Simulation summary

DFT (r2SCAN) gives the (100) face of B2 BeCo a r2SCAN-calculated chlorine adsorption energy ΔE_Cl of -1.977 eV.
DFT (r2SCAN) predicts that the (001) surface of Mn11Ge8 (space group Pnma) has a r2SCAN-calculated chlorine adsorption energy ΔE_Cl of -1.96 eV.
DFT (r2SCAN) predicts that the (11-3) face of Ni3DyAs2 (space group C2/m) (slab: large) has a r2SCAN-calculated chlorine adsorption energy ΔE_Cl of -2.00 eV, an OH adsorption energy (r2SCAN) of -1.20 eV and a r2SCAN adsorption energy of Cl relative to that of OH of -0.792 eV.
DFT (r2SCAN) gives the (111) face of Zn3Ti3N (space group Fd-3m) a r2SCAN-calculated chlorine adsorption energy ΔE_Cl of -2.755 eV.